DFT results

Crystal & Space group & Case & Method & Remark & Result \\
\hline
NdRh6Ge4 & P-6m2 & at 12 GPa & LDA (VWN) & - & calculated E$_g$ 0.00 eV \\
Ga8P7Sb & I-42m & +0.8% biaxial strain in the (001) plane & DFT-LDA & - & calculated min. direct gap 1.093 eV \\
Co2Cu7 & P-31m & - & BLYP & doubtful: it includes the strain energy of another functional's geometry & formation energy per atom 0.13 eV atom⁻¹ \\
COTe & R3m & at 2 GPa & r2SCAN+D3(BJ) & - & average electron effective mass 0.83 m_0 \\